Simulation summary

H4MnO2Cl2 (C2/m) by DFT-PBEsol (remark: not the ground state) => largest spin moment on one atom 4.456 μB
rock-salt nickelous oxide by r²SCAN+rVV10 (remark: not the ground state) => largest spin moment on one atom 1.700 μB [measured: ordered moment 2 μB (rock salt, for Ni)]